[r2SCAN+rVV10] HgPuH2Cl8 in P-1, No. 2: per-atom electron population of the occupied Hg(5d) states = 10, barycentre of the filled part of the Hg 5d band referenced to the valence band edge Ev = -5.52 eV, per-atom electron population of the occupied Pu(6d) states = 2.2, per-atom electron population of the occupied Pu(5f) states = 4.9, barycentre of the filled part of the Pu 5f band referenced to the valence band edge Ev = -1.09 eV, per-atom electron population of the occupied H(1s) states = 0.4
[r2SCAN+rVV10 shifted to the HSE06 gap] KMg2Cd2As3 in R-3m: static index of refraction (electronic only) = 3.03, optical dielectric constant = 9.19, refractive index at 589 nm = 3.31, birefringence Δn at long wavelengths = 0.292, birefringence at 589 nm = 0.063, absorption threshold for vertical transitions at α = 1 μm⁻¹ = 0.92 eV
[HSE06 hybrid DFT] Ba3Mn2TiO9 in P6_3/mmc, No. 194: max. abs. magnetic moment per Mn atom (within atomic spheres) = 2.62 μB
[r2SCAN+rVV10] C10H19Cl2N5O2 in P-1, No. 2: ΔHf = -0.36 eV/atom
[HSE06 hybrid DFT] Ag6TiF12 in R-3, No. 148: max. abs. magnetic moment per Ag atom (within atomic spheres) = 0.22 μB
[r2SCAN meta-GGA] ordered MgGa1.5Al1.5 in Pmmm, No. 47: per-atom electron population of the occupied Ga(4s) states = 1.3, DOS-weighted average of E − EF over occupied Ga 4s states = -5.95 eV, per-atom electron population of the occupied Ga(4p) states = 2.4, DOS-weighted average of E − EF over occupied Ga 4p states = -3.79 eV, per-atom electron population of the occupied Al(3p) states = 2.2, DOS-weighted average of E − EF over occupied Al 3p states = -4.14 eV
[r2SCAN+U shifted to the HSE06 gap] Ra2LaWO6 in R-3m, No. 166: static index of refraction (electronic only) = 2.32, optical dielectric constant = 5.38, refractive index at 589 nm = 2.09, birefringence Δn at long wavelengths = 0.086, birefringence at 589 nm = 0.012, absorption threshold for vertical transitions at α = 1 μm⁻¹ = 1.21 eV
[r2SCAN meta-GGA] MgCoSi2 in Cmcm, No. 63: bulk modulus B = 117 GPa
[r2SCAN meta-GGA] SmIr2B2 in Fddd, No. 70: elastic stiffness constant C11 = 235 GPa, elastic stiffness constant C12 = 165 GPa, elastic stiffness constant C13 = 212 GPa, elastic stiffness constant C22 = 346 GPa, elastic stiffness constant C23 = 138 GPa, elastic stiffness constant C33 = 260 GPa
[r2SCAN+rVV10] Ra2Po3 in P-1: energy above the convex hull = 68 meV atom⁻¹, cohesive energy = 3.49 eV/atom, calculated density = 7.60 g/cc, formation energy with SOC = -1.264 eV/atom
[r2SCAN+U] Li4FeWTe2O12 in P1, No. 1: ΔE to next VB (same spin) = 1.54 eV
[r2SCAN meta-GGA] Sc3AsTe in P2_1/m, No. 11: ΔHf = -1.17 eV/atom
[r2SCAN meta-GGA] Sr2IrAuC in P4/mmm, No. 123 (remark: metallic, and in good metals electrons carry most of the heat): electronic thermal conductivity at room temperature from the Wiedemann–Franz law (PBEsol) = 50 W m⁻¹ K⁻¹, ratio of bulk modulus to shear modulus = 2.03, longitudinal wave velocity = 3.85 km/s, transverse sound velocity = 2.10 km/s, mean sound velocity vm = 2.34 km/s, Debye temperature θD = 245 K, κph,min = 0.55 W m⁻¹ K⁻¹
[r2SCAN shifted to the HSE06 gap] Pb2TiF8 in C2/m, No. 12: index of refraction along b at a wavelength of 589 nm = 1.71, refractive index approximately perpendicular to (001) at a wavelength of 589 nm = 1.74, n(589 nm) at 8° from the a axis = 1.75
[r2SCAN+rVV10] La6SbAs3P2 in C2/m, No. 12: Drude plasma energy ħΩ_p = 0.62 eV, RMS Fermi velocity = 3.36 ×10⁵ m/s, ρλ = 459 ×10⁻¹⁶ Ω m², smallest intraband plasma frequency = 0.53 eV, highest plasma frequency ωp in any direction = 0.69 eV, ρλ along the most favorable axis = 373 ×10⁻¹⁶ Ω m²
[r2SCAN meta-GGA] La3RuRh in P2_1/c, No. 14: ρλ figure of merit along the worst transport axis = 67.0 ×10⁻¹⁶ Ω m²
[r2SCAN meta-GGA] La2Pd4In5 in Fmmm: 5d-projected local density of states at the Fermi level per eV per lanthanum atom = 0.59, 4f-projected local density of states at the Fermi level per eV per lanthanum atom = 0.076, 4d-projected local density of states at the Fermi level per eV per palladium atom = 0.15, 5s-projected local density of states at the Fermi level per eV per indium atom = 0.032, 5p-projected local density of states at the Fermi level per eV per indium atom = 0.34
[r2SCAN+rVV10] WO2F2 in Cmcm: elastic stiffness constant C11 = 203 GPa, elastic stiffness constant C12 = 89.0 GPa, elastic stiffness constant C13 = 8.6 GPa, elastic stiffness constant C22 = 196 GPa, elastic stiffness constant C23 = 10.9 GPa, elastic stiffness constant C33 = 42.7 GPa
[r2SCAN meta-GGA] La2Pd2Al in C2/c, No. 15: absorption cross section per particle volume (C_abs/V) for a small sphere immersed in water, 400 to 700 nm = 23 μm²/μm³, absorption cross section per particle volume (C_abs/V) for a small sphere immersed in water, 700 to 1350 nm = 4.5 μm²/μm³
[r2SCAN meta-GGA] Tl2Cr2VSe6 in C2/m, No. 12: principal component of the electric field gradient at the thallium site = -11.8 ×10²¹ V/m², quadrupole asymmetry parameter for thallium = 0.06, principal component of the electric field gradient at the chromium site = 0.56 ×10²¹ V/m², quadrupole asymmetry parameter for chromium = 0.77, Cr quadrupolar coupling constant CQ (absolute value) = 2.02 MHz, Cr NQR frequency ν_NQR (highest line) = 1.11 MHz
[r2SCAN meta-GGA] Mn2Pd3Au2 in C2/m: Drude plasma energy ħΩ_p = 4.05 eV, RMS Fermi velocity = 5.06 ×10⁵ m/s, ρλ = 16.6 ×10⁻¹⁶ Ω m², smallest intraband plasma frequency = 3.48 eV, highest plasma frequency ωp in any direction = 4.77 eV, ρλ along the most favorable axis = 12.3 ×10⁻¹⁶ Ω m²
[HSE06 hybrid DFT] Mg9Sn5 in R-3, No. 148: calculated energy gap = 0.00 eV
[r2SCAN meta-GGA] TlMnSeF2 in P4/mmm, No. 123: absorption cross section per particle volume (C_abs/V) for a small sphere immersed in water, 400 to 700 nm = 34 μm²/μm³, absorption cross section per particle volume (C_abs/V) for a small sphere immersed in water, 700 to 1350 nm = 10 μm²/μm³
[r2SCAN+rVV10] C3H4N4O2 in P2_1/c, No. 14: mean Bader atomic volume of carbon = 6.6 Å³, mean Bader atomic volume of hydrogen = 3.7 Å³, mean Bader atomic volume of oxygen = 16.9 Å³, mean Bader atomic volume of nitrogen = 12.8 Å³